InGa2P3 in I-4m2 | HSE06@PBE | calculated bandgap energy 1.95 eV